We ran RPBE//rev-vdW-DF2 on PF3* → PF2* + F* on Pt(111) (remark: not checked against measurements) and found that its reaction energy (each species adsorbed separately) is 1.07 eV. When the surface step Al(CH3)2Cl2* → Al(CH3)Cl2* + CH3* on aluminum/copper-terminated η2-CuAl(001), cell axes b < c < a is calculated with r²SCAN+rVV10//rev-vdW-DF2 (remark: this method puts whole depositions too far uphill), the reaction energy (each species adsorbed separately) is -0.58 eV. When the reaction Al(CH3CH(CH2)CH3)(MeCp)* → Al(MeCp)* + CH3CH(CH2)CH3* on Al-terminated D023-ZrAl3(110) is calculated with rev-vdW-DF2 (remark: this method puts whole depositions too far uphill), the reaction energy (each species adsorbed separately) is -0.17 eV. When the splitting of surface-bound MoN(PF3) into surface-bound Mo(PF3) and one nitrogen adatom on the (001) face of beta-Mo2N terminated by molybdenum and nitrogen is calculated with optB88-vdW//rev-vdW-DF2 (remark: this method puts whole depositions too far uphill; a ligand is bound by another atom than usual), the reaction energy (each species adsorbed separately) is 0.10 eV. We ran optB88-vdW//rev-vdW-DF2 on cyclopentadienyl dissociation to cyclo[CCHCHCHCH] + H on RuAl(110) (Al/Ru-terminated, all species adsorbed) (remark: not checked against measurements) and found that its reaction energy (each species adsorbed separately) is 0.06 eV. When the surface reaction SiH2I2* → SiHI2* + H* over IrSi(011), Si-terminated, axes b < a < c, with a preadsorbed Si density of 7.6 per nm² (slab area 1.57 × 10⁻¹⁴ cm² per cell) is calculated with RPBE//rev-vdW-DF2 (remark: not checked against measurements), the reaction energy (each species adsorbed separately) is -1.67 eV. We ran HSE06-D3(BJ)//r²SCAN+rVV10 on the reaction CH3* + H* → CH4(g) (recombinative desorption) at two neighbouring top atoms (N-CH3 and N-H) on otherwise H-covered InN(000-1) (H on three top atoms in four, 1.30 nm² cell) (remark: not checked against measurements; its electronic state is in doubt) and found that its reaction energy (to the adsorbed products, before desorption) is 3.68 eV and its desorption energy of the gaseous product is 0.17 eV. When CpRh(COD)* + O* -> CpRh(cyclo[CCH2CH2CHCHCH2CH2CH])* + OH* on rhodium(100) (cod: 1,5-cyclooctadiene) is calculated with r²SCAN+rVV10//rev-vdW-DF2 (remark: this method puts whole depositions too far uphill; an adsorbate's ring lies on the surface, and has nearly left its metal), the reaction energy (each species adsorbed separately) is -2.38 eV. We ran rev-vdW-DF2//r²SCAN+rVV10 on the reaction SiH2Cl* → SiH2* + Cl* (further dissociation; following SiH2Cl2 → SiH2Cl* + Cl*; the grafted Si is bonded to one Al of the surface) on bare Al(111) (1.10 nm² cell) (remark: not checked against measurements) and found that its reaction energy is 0.17 eV. We ran rev-vdW-DF2 on r²SCAN+rVV10 geometries on the reaction La-O + HCl → La-Cl + H-O of one molecule with one La-O bond in a-La2O3 (minimum over the sampled bonds of this type) (remark: the same calculation in r2SCAN+rVV10 missed its lab check on reaction energies; a learned potential made the glass; the search is unsure in glasses with a metal; the attacked bond doesn't fully break) and found that its reaction energy (from the free gas and the empty glass, negative if favourable) is -2.57 eV. We ran rev-vdW-DF2 on the reaction Hf(HN(CH3)2)(N(CH3)2)2(NH2)(Cp)* → Hf(N(CH3)2)2(NH2)(Cp)* + HN(CH3)2* on Hf/N-terminated HfN(100) (remark: this method puts whole depositions too far uphill) and found that its reaction energy (each species adsorbed separately) is -0.90 eV. When the reaction O-Zr(NEtMe)3* + OH → O-Zr(NEtMe)2(NMeCHMe)* + H2O (hydrogen abstraction by a radical; following O-H* + Zr(NEtMe)4 → O-Zr(NEtMe)3* + HNEtMe; the grafted Zr is bonded to one O and one OH of the surface) on (101)-oriented alpha-cristobalite SiO2 with a silanol number of 4.9 OH/nm2 (all single silanols) (simulation box cross-sectional area: 1.63 nm2) is calculated with rev-vdW-DF2//r²SCAN+rVV10 (remark: not checked against measurements), the reaction energy (from the separated reactants to the separated products) is -1.55 eV. When the reaction Al(C2H5)3* → Al(C2H5)2* + C2H5* on Al/Cu-terminated θ-CuAl2(101) is calculated with r²SCAN+rVV10//rev-vdW-DF2 (remark: this method puts whole depositions too far uphill), the reaction energy (each species adsorbed separately) is -0.35 eV. When the reaction Ir(cod)(Cp)* + H* → Ir(cod)* + CpH* on Ir(100) (cod: 1,5-cyclooctadiene) is calculated with r²SCAN+rVV10//rev-vdW-DF2 (remark: this method puts whole depositions too far uphill), the reaction energy (each species adsorbed separately) is -3.35 eV. When the surface reaction CHCHCCH* → CHCCH* + CH* on tetragonal MoSi2(110) (Mo/Si termination) is calculated with rev-vdW-DF2 (remark: not checked against measurements), the reaction energy (each species adsorbed separately) is -0.42 eV. We ran r²SCAN+rVV10//rev-vdW-DF2 on Ni(CH2CHCH)* → Ni* + CH2CHCH* on the Al/Ni-terminated NiAl(110) surface with 6.4 Al(CH3) nm⁻² preadsorbed (slab area 0.94 × 10⁻¹⁴ cm² per cell) (remark: this method puts whole depositions too far uphill; the layer rearranges into a higher form than its reference, and a lower one may exist; an adsorbed state may be short-lived) and found that its reaction energy (each species adsorbed separately) is -0.22 eV. We ran RPBE//rev-vdW-DF2 on the reaction CH3CNCH3* → CH3CNCH2* + H* on Ni/Si-terminated NiSi(010) (axes b < a < c) (remark: not checked against measurements) and found that its reaction energy (each species adsorbed separately) is 0.45 eV. When the reaction O-H* + Ti(OtBu)4 → O-Ti(OtBu)3* + tBuOH (first ligand exchange) on hydroxylated anatase TiO2(001) surface with a terminal OH density of 4.7 nm⁻² (slab model with a 1.28 nm² lateral cell) is calculated with rev-vdW-DF2//r²SCAN+rVV10 (remark: not checked against measurements), the reaction energy (from the separated reactants to the separated products) is -0.97 eV. We ran optB88-vdW//rev-vdW-DF2 on the reaction H2* → 2 H* on Al-terminated Al3Ta(110) precovered with 21.5 H per nm² (1.4 nm² cell) (remark: not checked against measurements; the layer rearranges into a higher form than its reference, and a lower one may exist; the layer is metastable; the products may have a lower form, or attract) and found that its reaction energy (each species adsorbed separately) is 0.70 eV. When the reaction Hf(CH3O)(MeCp)2(CH3)* → Hf(CH3O)(MeCp)2(CH2)* + H* on Si-terminated HfSi(210) (axes b < c < a) is calculated with rev-vdW-DF2 (remark: this method puts whole depositions too far uphill), the reaction energy (each species adsorbed separately) is -0.36 eV. When SiH3CH3* → SiH2CH3* + H* on C-precovered, Si-terminated Mo3Si(110) (11.1 C/nm²) (slab area 1.35 × 10⁻¹⁴ cm² per cell) is calculated with RPBE//rev-vdW-DF2 (remark: not checked against measurements; the surface itself rearranges; the layer rearranges into a lower form than its reference; an adsorbed state may be short-lived; it may split as it lands; the layer has a lower arrangement that the search missed; may include a further rebuilding of the surface), the reaction energy (each species adsorbed separately) is -0.71 eV. When the etch step HCl(g) → Cl (on 1 Cu) + H (on 1 O), with the surface's Cu-Cu formed, and Cu-Cu parted (HCl splitting its H-Cl bond, starting over Cu and O) on Cu2O(111) (clean surface) (simulation box with 1.24 nm² in-plane area) is calculated with r²SCAN+rVV10 (remark: not checked against measurements; the surface is metastable, as it has a lower form), the reaction energy (from the separated reactants to the product) is -1.85 eV. We ran rev-vdW-DF2 on the reaction Mo(cyclo[C(CH2)CHCHCHCHCH])(PhMe)* → Mo(PhMe)* + cyclo[C(CH2)CHCHCHCHCH]* on Mo(110) precovered with 9.1 O per nm² (slab area 1.75 × 10⁻¹⁴ cm² per cell) (remark: this method puts whole depositions too far uphill) and found that its reaction energy (each species adsorbed separately) is -0.86 eV. When the reaction TiCl4 → TiCl3* + Cl* (dissociative adsorption) on monolayer MoS2, with one top S in 16 missing (slab model with a 1.40 nm² lateral cell) is calculated with rev-vdW-DF2//r²SCAN+rVV10 (remark: not checked against measurements; its electronic state is in doubt), the reaction energy (from the separated reactants to the product) is 0.43 eV.